low-density amorphous InGaZnO<sub>4</sub> (5.24 g/cm³), O atom (neighbours Zn at 1.93 Å (which has 3 O), In at 2.11 Å (5 O), In at 2.14 Å (5 O); 3.42 Å from the defect) at an O vacancy (charge +2; the missing O was bonded to 2 Ga and 1 Zn; nearest metals Ga at 2.2 Å, Zn at 2.3 Å, Ga at 2.6 Å, Zn at 3.0 Å and Ga at 3.3 Å) by r²SCAN (remark: such values missed their lab check; a learned potential made the glass; the structure isn't a minimum in HSE06; includes a lasting rearrangement of the glass) => ¹⁷O QCC (C_Q) 5.09 MHz, η<sub>Q</sub> 0.28